DFT results

crystal	system	theory	remark	result
a-InZnO (In:Zn = 1:3)	O atom (bonded to 1 In and 3 Zn; 2.81 Å from the defect) at an O vacancy with one H 3.9 Å away (charge -1; as H on metal; the missing O was bonded to 1 In and 3 Zn; the metals nearest to the vacant site are Zn at 1.5 Å, Zn at 1.7 Å, Zn at 1.8 Å, Zn at 2.6 Å and Zn at 2.9 Å)	HSE06 on r²SCAN geometries	such values missed their lab check; a learned potential made the glass; metals trap two of the electrons, and in HSE06 such forms are almost never as stable as charge +1	¹⁷O quadrupole coupling C_Q (eQV_zz/h) -1.44 MHz
amorphous In-Zn oxide (In:Zn = 1:2)	O atom (bonded to 2 In and 2 Zn; 3.94 Å from the defect) (the higher in coupling of 2 such) at an O vacancy holding two H (charge +2; as one H on metal and a hydroxyl; the missing O was bonded to 2 In and 2 Zn; nearest metals In at 2.1 Å, Zn at 2.1 Å, Zn at 2.4 Å, In at 2.8 Å and Zn at 3.0 Å)	DFT (r2SCAN)	such values missed their lab check; a learned potential made the glass	¹⁷O quadrupole coupling C_Q (eQV_zz/h) 1.66 MHz; quadrupole asymmetry parameter η 0.80